Relaxed structures from a DFT study of Ga on Ta's site at the ⟨100⟩ edge dislocation in Ta (Im-3m)

They can include metastable forms and reference structures, such as a clean host or a free molecule. Learned potentials proposed many of the starting structures, and made any amorphous part.

The defect in the perfect supercell (GaTa251), relaxed in PBEsol with the first 46 atoms held:
252
Lattice="22.9729 0 0 11.4865 20.8855 0 0 0 9.2825" pbc="T T T"
Ta 11.487 2.321 0
Ta 11.487 6.962 0
Ta 6.564 9.283 0
Ta 9.846 9.283 0
Ta 13.127 9.283 0
Ta 18.05 11.603 0
Ta 21.332 11.603 0
Ta 24.614 11.603 0
Ta 22.973 13.924 0
Ta 22.973 18.565 0
Ta 11.487 0 2.321
Ta 11.487 4.641 2.321
Ta 9.846 6.962 2.321
Ta 13.127 6.962 2.321
Ta 8.205 9.283 2.321
Ta 11.487 9.283 2.321
Ta 14.768 9.283 2.321
Ta 19.691 11.603 2.321
Ta 22.973 11.603 2.321
Ta 26.255 11.603 2.321
Ta 21.332 13.924 2.321
Ta 24.614 13.924 2.321
Ta 22.973 16.244 2.321
Ta 11.487 2.321 4.641
Ta 11.487 6.962 4.641
Ta 6.564 9.283 4.641
Ta 9.846 9.283 4.641
Ta 13.127 9.283 4.641
Ta 18.05 11.603 4.641
Ta 21.332 11.603 4.641
Ta 24.614 11.603 4.641
Ta 22.973 13.924 4.641
Ta 22.973 18.565 4.641
Ta 11.487 0 6.962
Ta 11.487 4.641 6.962
Ta 9.846 6.962 6.962
Ta 13.127 6.962 6.962
Ta 8.205 9.283 6.962
Ta 11.487 9.283 6.962
Ta 14.768 9.283 6.962
Ta 19.691 11.603 6.962
Ta 22.973 11.603 6.962
Ta 26.255 11.603 6.962
Ta 21.332 13.924 6.962
Ta 24.614 13.924 6.962
Ta 22.973 16.244 6.962
Ga 0.003 0.002 0.001
Ta 6.575 0 0
Ta 9.843 0 0
Ta 13.131 0 0
Ta 16.398 0 0
Ta 1.65 2.329 0.001
Ta 4.909 2.314 0.002
Ta 8.203 2.321 0.002
Ta 6.56 4.637 0
Ta 9.844 4.64 0.001
Ta 13.129 4.64 0
Ta 16.412 4.637 -0.001
Ta 19.687 4.647 -0.001
Ta 22.973 4.635 0
Ta 4.921 6.959 0
Ta 8.205 6.96 0
Ta 14.768 6.962 0
Ta 21.333 6.963 -0.001
Ta 24.613 6.962 -0.001
Ta 16.409 9.281 0
Ta 19.69 9.283 0
Ta 22.973 9.28 -0.001
Ta 26.255 9.282 -0.001
Ta 8.204 11.604 0.001
Ta 11.487 11.606 0.001
Ta 14.77 11.603 0
Ta 27.895 11.603 0.001
Ta 9.847 13.925 0.001
Ta 13.127 13.923 0.001
Ta 16.407 13.928 0.001
Ta 19.692 13.924 0
Ta 26.255 13.926 0
Ta 29.539 13.927 0.001
Ta 14.774 16.239 0.001
Ta 18.048 16.249 0.001
Ta 21.331 16.246 0
Ta 24.616 16.246 0
Ta 27.9 16.25 0
Ta 31.173 16.239 0.001
Ta 11.487 16.252 0.001
Ta 13.135 18.552 0.004
Ta 16.396 18.569 0.002
Ta 19.689 18.564 0.003
Ta 32.811 18.558 0.001
Ta 14.76 20.883 0.003
Ta 1.644 0.002 2.335
Ta 4.909 0.001 2.32
Ta 8.204 0 2.322
Ta 14.769 0 2.321
Ta 18.067 -0.001 2.317
Ta 3.276 2.319 2.323
Ta 6.56 2.319 2.32
Ta 9.845 2.32 2.321
Ta 13.129 2.32 2.32
Ta 16.413 2.317 2.317
Ta 19.7 2.317 2.319
Ta 22.971 2.318 2.318
Ta 4.921 4.638 2.322
Ta 8.203 4.64 2.322
Ta 14.77 4.641 2.321
Ta 18.052 4.638 2.32
Ta 21.334 4.631 2.312
Ta 24.612 4.629 2.315
Ta 6.564 6.962 2.32
Ta 16.41 6.962 2.32
Ta 19.694 6.958 2.321
Ta 22.973 6.956 2.32
Ta 26.252 6.957 2.321
Ta 18.049 9.284 2.32
Ta 21.332 9.283 2.319
Ta 24.614 9.282 2.319
Ta 27.896 9.284 2.32
Ta 6.563 11.603 2.321
Ta 9.846 11.603 2.32
Ta 13.128 11.604 2.319
Ta 16.411 11.602 2.321
Ta 8.209 13.929 2.322
Ta 11.486 13.928 2.322
Ta 14.766 13.927 2.323
Ta 18.049 13.924 2.32
Ta 27.896 13.924 2.321
Ta 16.407 16.248 2.323
Ta 19.689 16.246 2.322
Ta 26.257 16.245 2.321
Ta 29.538 16.247 2.322
Ta 9.849 16.257 2.315
Ta 13.126 16.256 2.316
Ta 11.488 18.566 2.321
Ta 14.762 18.57 2.326
Ta 18.046 18.569 2.321
Ta 21.332 18.565 2.321
Ta 24.616 18.565 2.321
Ta 27.899 18.568 2.317
Ta 31.186 18.567 2.321
Ta 32.815 20.881 2.333
Ta 0.001 0 4.642
Ta 3.294 0 4.643
Ta 6.558 0 4.644
Ta 9.842 0 4.641
Ta 13.132 0 4.642
Ta 16.416 0 4.639
Ta 19.68 0.001 4.64
Ta 1.635 2.31 4.64
Ta 4.92 2.323 4.643
Ta 8.203 2.321 4.642
Ta 14.771 2.321 4.64
Ta 18.054 2.323 4.639
Ta 21.339 2.308 4.64
Ta 3.277 4.64 4.642
Ta 6.562 4.64 4.642
Ta 9.845 4.641 4.642
Ta 13.129 4.641 4.641
Ta 16.411 4.639 4.64
Ta 19.696 4.638 4.639
Ta 22.972 4.659 4.639
Ta 4.923 6.961 4.641
Ta 8.203 6.961 4.641
Ta 14.769 6.96 4.642
Ta 18.05 6.96 4.642
Ta 21.332 6.961 4.641
Ta 24.614 6.962 4.639
Ta 16.41 9.283 4.641
Ta 19.691 9.28 4.641
Ta 22.973 9.283 4.641
Ta 26.255 9.281 4.641
Ta 8.205 11.605 4.642
Ta 11.487 11.603 4.642
Ta 14.768 11.606 4.642
Ta 27.896 11.603 4.641
Ta 9.846 13.924 4.643
Ta 13.129 13.925 4.642
Ta 16.409 13.926 4.641
Ta 19.69 13.926 4.641
Ta 26.257 13.925 4.642
Ta 29.537 13.925 4.642
Ta 11.489 16.227 4.644
Ta 14.764 16.248 4.644
Ta 18.049 16.247 4.643
Ta 21.331 16.245 4.642
Ta 24.615 16.245 4.641
Ta 27.898 16.245 4.641
Ta 31.183 16.246 4.641
Ta 13.122 18.578 4.644
Ta 16.406 18.563 4.644
Ta 19.689 18.565 4.643
Ta 26.257 18.565 4.641
Ta 29.541 18.563 4.64
Ta 32.826 18.576 4.643
Ta 21.33 -0.001 6.948
Ta 1.645 0.005 6.951
Ta 4.906 0.001 6.967
Ta 8.205 0.001 6.962
Ta 14.77 0.001 6.961
Ta 18.065 -0.001 6.963
Ta 3.275 2.32 6.962
Ta 6.561 2.318 6.966
Ta 9.845 2.32 6.962
Ta 13.128 2.321 6.961
Ta 16.414 2.317 6.962
Ta 19.698 2.317 6.958
Ta 22.973 2.319 6.962
Ta 4.922 4.639 6.961
Ta 8.203 4.641 6.962
Ta 14.77 4.64 6.96
Ta 18.052 4.638 6.96
Ta 21.335 4.63 6.967
Ta 24.611 4.63 6.968
Ta 6.564 6.963 6.961
Ta 16.41 6.962 6.963
Ta 19.694 6.958 6.96
Ta 22.974 6.958 6.96
Ta 26.251 6.957 6.96
Ta 18.049 9.283 6.962
Ta 21.332 9.282 6.963
Ta 24.614 9.283 6.963
Ta 27.897 9.284 6.961
Ta 6.564 11.602 6.963
Ta 9.846 11.604 6.964
Ta 13.127 11.603 6.964
Ta 16.41 11.601 6.962
Ta 8.208 13.929 6.962
Ta 11.487 13.93 6.963
Ta 14.766 13.927 6.961
Ta 18.049 13.923 6.963
Ta 27.896 13.924 6.963
Ta 16.408 16.248 6.963
Ta 19.69 16.245 6.962
Ta 26.257 16.245 6.961
Ta 29.539 16.248 6.96
Ta 9.848 16.256 6.968
Ta 13.127 16.254 6.971
Ta 11.489 18.567 6.965
Ta 14.76 18.568 6.964
Ta 18.047 18.57 6.966
Ta 21.331 18.566 6.962
Ta 24.615 18.565 6.961
Ta 27.9 18.567 6.963
Ta 31.185 18.567 6.961
Ta 19.699 0.003 9.281
Ta 14.771 2.321 9.28
Ta 18.064 2.317 9.281
Ta 21.325 2.334 9.279
Ta 3.287 4.647 9.281
Ta 18.053 6.957 9.281
Ta 26.258 18.564 9.281
Ta 29.551 18.572 9.281
